DFT results

PET-OMAD-S (machine-learned potential) run on AuTa₄ (I4/m, #87) finished: volume = 17 Å³/atom
HISS+SOC run on AgCu₂Pd₃ (P4/mmm, #123) finished: density of states within about 0.2 eV of the Fermi level = 0.177 states/eV per atom
DFT-PBEsol run on SeSiY₂ (I4₁/amd, #141) finished: density of states within about 0.2 eV of the Fermi level = 0.220 states/eV per atom, shear modulus (Hill average) = 48.23 GPa, Young's modulus (Hill average) = 119.6 GPa, elastic constant C11 = 194.9 GPa, elastic constant C12 = 20.39 GPa, elastic constant C13 = 20.21 GPa
rMS-RPBEl run on AgBiMg (P4/nmm, #129) finished: volume = 24 Å³/atom
DFT-PBEsol run on CuAgHgGeS3Te (P1) finished: formation energy = -0.2 eV/atom
WC run on CdH₆Pt (R3̄, #148) (remark: without LO-TO splitting) finished: highest zone-center phonon = 2093 cm-1
DFT-PBEsol run on Sb2O5 (Fdd2), +1% biaxial strain in the (001) plane (remark: doubtful: two programs disagree under PBEsol) finished: mean in-plane stress, positive in tension = 0.862 GPa
DFT (LDA) run on CGe₃Si₂Sn₂ (Pmm2, #25) finished: formation energy = 0.4 eV/atom